At the PBE+D3(BJ) level, InGaAl2O6 (space group R3, #146) shows a V/N of 10.0 Å^3/atom. At the PET-OMAD-S+D3(BJ) (machine-learned potential) level, MgHgI4 (space group P21/m) shows a min. optical phonon freq. at Γ (imag. as negative) of 17.23 cm⁻¹. According to DFT (PBEsol), a tungsten-on-hafnium substitution (WHf) in HfZr3 (space group P63/mmc, #194) (1 of 6 replaced) has a mean density of states in a window of roughly ±0.4 eV centred on E_F of 1.117 states/eV per atom. At the DFT (PBEsol) level, a (11-20)-oriented surface of AuAg (space group P-6m2, #187) (8.6 Å thick film) shows a γ_surf of 1.19 J/m^2.